Computed values

Ge(001) surface with a 2×1 surface unit cell and H termination, reaction CH3(g) + H* → CH4(g) (abstraction by a radical) at a surface Ge atom, 2.56 nm² surface cell; transition-state theory on HSE06-D3(BJ)//r²SCAN+rVV10 with a ωB97M-V cluster correction (remark: r2SCAN+rVV10 missed its lab check on barriers); log10 r (r in s⁻¹ per free site), from the gas phase at 1 Torr and 300 °C 4.0; log10 r (r in s⁻¹ per free site), from the gas phase at 1 Torr and 400 °C 4.0; log10 r (r in s⁻¹ per free site), from the gas phase at 1 Torr and 500 °C 4.1
amorphous SiO2 with a surface F coverage of 4.1 nm⁻², etch step (*O)3SiF + CF4(g) → (*O)2SiF2 + *OCF3 (CF4 breaking the Si-O back bond), Si site with initial bond lengths Si-F 1.56 Å and Si-O 1.61, 1.62, 1.64 Å, breaking the 1.64 Å bond, 1.45 nm² cell; transition-state theory on RPBE//r²SCAN+rVV10 (remark: r2SCAN+rVV10 missed its lab check on barriers; one patch of a glass that a learned potential made; one site of one small amorphous model; the surface is metastable, as it has a lower form); log₁₀ of the barrier-crossing rate (s⁻¹ per free site) from the gas phase at 25 °C and 1 Torr -63.8; log₁₀ of the barrier-crossing rate (s⁻¹ per free site) from the gas phase at 250 °C and 1 Torr -35.5; log₁₀ of the barrier-crossing rate (s⁻¹ per free site) from the gas phase at 600 °C and 1 Torr -20.3
Si(111), with one OH on each top Si atom, reaction O-H* + InMe3 → O-InMe2* + CH4 (first ligand exchange), 1.15 nm² cell; transition-state theory on HSE06-D3(BJ)//r²SCAN+rVV10 (remark: r2SCAN+rVV10 missed its lab check on barriers); log10 of the barrier-crossing rate in s⁻¹ per vacant site from the gas phase at 100 °C and 1 Torr 1.7; log10 of the barrier-crossing rate in s⁻¹ per vacant site from the gas phase at 200 °C and 1 Torr 1.2; log10 of the barrier-crossing rate in s⁻¹ per vacant site from the gas phase at 300 °C and 1 Torr 0.8; log10 of the barrier-crossing rate in s⁻¹ per vacant site from the gas phase at 400 °C and 1 Torr 0.6; log10 of the first-order rate constant in s⁻¹ for barrier crossing from the adsorbed state at 100 °C 4.7; log10 of the first-order rate constant in s⁻¹ for barrier crossing from the adsorbed state at 200 °C 6.3